Calculations on a Ga atom (bonded to 4 O; to 5 O without the defect; 3.43 Å from the defect) at an O vacancy holding one H (charge +1; as H on metal; the missing O was bonded to 1 In, 1 Ga and 1 Zn; nearest metals In at 1.7 Å, Ga at 2.1 Å, Zn at 2.2 Å, Zn at 2.8 Å and Ga at 3.0 Å) in melt-quenched amorphous InGaZnO4 (quench rate 3 K/ps) with LAK on r2SCAN geometries (remark: such values missed their lab check; a learned potential made the glass) yield a ⁷¹Ga quadrupole coupling C_Q (eQV_zz/h) of -10.7 MHz.